TlSeH (Cmc2_1) by r2SCAN meta-GGA -> average volume per atom 25.0 A^3/atom
Cu2IrO3 (C2/m) by r2SCAN meta-GGA -> D_calc 8.64 g cm⁻³, energy above the lowest-energy combination of other phases 120 meV atom⁻¹, E_coh 4.54 eV per atom, density of states at the Fermi level 0.31 per eV per atom
IrNbO2Cl4 (C2/m) by r2SCAN+rVV10 -> heat of formation -1.44 eV per atom
Ca4Bi2O (I4/mmm) by r2SCAN meta-GGA -> D_calc 5.33 g cm⁻³, E_coh 3.98 eV per atom
beta-AuSe (C2/m) by r2SCAN+rVV10 -> heat of formation -0.09 eV per atom [lab value: formation enthalpy = -9.008 kJ/mol]
cubic perovskite CsMgH3 by r2SCAN meta-GGA -> average volume per atom 15.2 A^3/atom
CuHg4Se5 (I-4m2) by r2SCAN+rVV10 -> magnetic moment per atom 0.00 μB per atom
Mg2In3Te5 (Immm) by r2SCAN+rVV10 -> D_calc 6.03 g cm⁻³, energy above the lowest-energy combination of other phases 60 meV atom⁻¹, E_coh 3.02 eV per atom, density of states at the Fermi level 0.28 per eV per atom
LiRhF4 (I4_1md) by r2SCAN meta-GGA -> direction-averaged phonon thermal conductivity of the isotopically pure crystal at 300 K from the Boltzmann transport equation with r2SCAN 5.25 W/m-K, 4ph scattering rate Γ_4ph normalised by the total rate for heat-carrying modes at 300 K (BTE with r2SCAN force constants) 13 %
Pb2CdAuO6 (Cmmm), wavelength: 633, thickness: 200 by DFT (PBEsol) -> polarization contrast in reflectance at 633 nm 17 points
CaYH4 (P4/mmm) by r2SCAN meta-GGA -> phonon-limited resistivity at 300 K along the most conductive direction (r2SCAN) 25.08 micro-ohm cm, ρ_max/ρ_min over crystal directions in r2SCAN 1.21, ρph(77 K) from Ziman's resistivity formula 3.97 micro-ohm cm, temperature coefficient of the phonon-limited resistivity at 300 K in r2SCAN 0.424 % per K, Drude mean free time of electrons at 300 K from the r2SCAN functional 12.2 fs, r2SCAN plasma frequency 3.76 eV
GePS (Cmcm) by r2SCAN meta-GGA -> heat of formation -0.12 eV per atom
half-Heusler CuCdSb by r2SCAN meta-GGA -> heat of formation -0.03 eV per atom
La2Ni2I (C2/m) by r2SCAN meta-GGA -> D_calc 6.55 g cm⁻³, energy above the lowest-energy combination of other phases -67 meV atom⁻¹, E_coh 4.47 eV per atom, density of states at the Fermi level 0.54 per eV per atom
LaB2N (Cmmm) by r2SCAN meta-GGA -> average volume per atom 12.4 A^3/atom
MgGeP2 (P-4m2) by r2SCAN meta-GGA -> magnetic moment per atom 0.00 μB per atom